Calculated properties

Fe [Im-3m], in shear on (112) along [-1-11], other stresses relaxed by RPBE (remark: functionals differ widely for this metal) → shear component of the Cauchy stress at an imposed shear strain of 1.4% 0.90 GPa, shear component of the Cauchy stress at an imposed shear strain of 3.5% 2.09 GPa, shear component of the Cauchy stress at an imposed shear strain of 7% 3.63 GPa, shear component of the Cauchy stress at an imposed shear strain of 10.5% 4.88 GPa, shear component of the Cauchy stress at an imposed shear strain of 12.2% 5.27 GPa, shear component of the Cauchy stress at an imposed shear strain of 14% 5.28 GPa
CaF₂ (calcium fluoride) [Fm-3m, #225], fluorite-type structure, in shear on (001) along [110], other stresses relaxed by PBEsol → shear component of the Cauchy stress at an imposed shear strain of 1.4% 0.45 GPa, shear component of the Cauchy stress at an imposed shear strain of 3.5% 1.14 GPa, shear component of the Cauchy stress at an imposed shear strain of 7% 2.24 GPa, shear component of the Cauchy stress at an imposed shear strain of 10.5% 3.25 GPa, shear component of the Cauchy stress at an imposed shear strain of 14% 4.17 GPa, shear component of the Cauchy stress at an imposed shear strain of 17.5% 4.88 GPa
ZnO (zinc(II) oxide) [P6₃mc, #186], wurtzite structure, in shear on (10-10) along [-12-10], other stresses relaxed by PBEsol → shear component of the Cauchy stress at an imposed shear strain of 1.4% 0.55 GPa, shear component of the Cauchy stress at an imposed shear strain of 3.5% 1.38 GPa, shear component of the Cauchy stress at an imposed shear strain of 7% 2.71 GPa, shear component of the Cauchy stress at an imposed shear strain of 10.5% 3.96 GPa, shear component of the Cauchy stress at an imposed shear strain of 14% 5.10 GPa, shear component of the Cauchy stress at an imposed shear strain of 17.5% 6.01 GPa
La2O3 [P-3m1], A-type structure, in shear on (10-11) along [-12-10], other stresses relaxed by RPBE (remark: the indices depend on the axes' setting, which may be turned 180° about c from the usual one) → shear component of the Cauchy stress at an imposed shear strain of 38.5% 3.86 GPa, shear component of the Cauchy stress at an imposed shear strain of 40.2% 3.79 GPa, shear component of the Cauchy stress at an imposed shear strain of 42% 3.66 GPa